Simulation summary

Formula	Case	Method	Remark	Result
germanium interstitial (Ge_i) in the vicinity of the interface between HfO2/SiO2 and Si0.75Ge0.25(001) coherently strained to silicon	1.4 Å into the amorphous SiO2 from interface 4, the lower (001) face of Si0.75Ge0.25 against SiO2, bonded to 3 O at charge +2, bonded to 1 H + 1 O + 2 Si at charge 0	HISS	one site in one model; a metastable level in HSE06; its depth differs with its charge; the same calculation in HSE06 missed its lab check	(+2/+1) charge transition level above the VBM of Si0.75Ge0.25 0.32 eV
V_Si defect in the near-interface region of SiO2-on-Si0.75Ge0.25(110) with Si0.75Ge0.25 pseudomorphically strained to Si	6.5 Å from interface 2 on the Si0.75Ge0.25 side, at a site with 2 Ge and 2 Si nearest neighbours	HISS	one site in one model; one charge is only metastable; a nearby site is lower; a lower state of another sort isn't counted; the same calculation in HSE06 missed its lab check	(-1/-2) charge transition level above the VBM of Si0.75Ge0.25 1.27 eV
In on Si's site with added H near the interface of pseudomorphic Si0.75Ge0.25 on Si(001)	at a depth of 3.4 Å in the Si from interface 1	DFT-r2SCAN	one site in one model; one charge is only metastable; the passivant doesn't stay bonded at the defect; the same calculation in HSE06 missed its lab check	(0/-1) charge transition level above the VBM of Si0.75Ge0.25 1.48 eV; (0/-2) charge transition level above the VBM of Si0.75Ge0.25 0.91 eV